Calculated properties

Mg2Cd2TeSe3 (Pm, no. 6) by WC → hole mass (harmonic mean over directions) 0.321 m_e
CdNiC2O6 (R-3, no. 148) by DFT (PBEsol) (remark: doubtful) → hole mass (harmonic mean over directions) 2.137 m_e
C2H2N4O12 (P21/c, no. 14), (010) plane strained biaxially by +2.4%, remaining dimensions unchanged by r2SCAN meta-GGA (remark: doubtful) → hole mass (harmonic mean over directions) 4.854 m_e
BaSr2S3 (C2/m, no. 12) by TASK → hole mass (harmonic mean over directions) 0.670 m_e